Compound & Symmetry & System & Method & Remark & Largest spin moment on one atom [μB] \\
\hline
rhombohedral ScBi$_2$FeO$_6$ & R3, rhombohedral & biaxially strained by +2.25% in the (0001) plane & LDA+U & not the ground state & 4.205 \\
MnCrNiO4 & Cmcm & - & PBE+U & - & 4.580 \\
tetragonal BaTi$_3$O$_6$ & P4/mmm, tetragonal & P = 12 GPa & DFT (PBE) & - & 0.999 \\
cubic perovskite barium ruthenate & Pm$\bar{3}$m, cubic & - & HSEsol & - & 1.266 \\